Calculations on Cu(HSO4)2 (space group P21/c) with r2SCAN+U yield a magnetisation of 0.078 T.